Computed values

With RPBE, we obtain for Cl adatom on a bare Co(0001) slab (1.19/nm² coverage) a d_min(Cl_ads-Co_surf) of 2.38 angstrom.
Calculations on a vacancy of Ge next to interstitial H in diamond-cubic Ge (Fd-3m) (net spin 1 μB at charge -2 and 0 μB at charge -3) with HSE06 (remark: less sure for a partly filled level; such values missed their lab check) yield a spectral width of the emission at T = 0 K (e⁻ capture, initial q = -2) of 0.07 eV and a PL band width W(0 K) for hole capture by the -3 state of 0.06 eV.